DFT results

formula	theory	remark	electronic reaction energy [eV]	reaction free energy with each gas at 1 bar (200 °C) [eV]	reaction free energy with each gas at 1 bar (300 °C) [eV]	reaction free energy with each gas at 1 bar (400 °C) [eV]
reaction Ru(CH2CHCHCH2)(CO)3(g) + H2(g) → Ru(s) + 2 C2H4(g) + 3 CO(g)	rev-vdW-DF2	this method missed its lab check, putting depositions too far uphill	2.71	0.38	-0.09	-0.55
reaction MoO2Br2(g) + 3 SiH4(g) → Mo(s) + SiBr2(g) + 2 SiO(g) + 6 H2(g)	RPBE//rev-vdW-DF2	this method missed its lab check, putting depositions too far uphill	3.46	0.19	-0.43	-1.07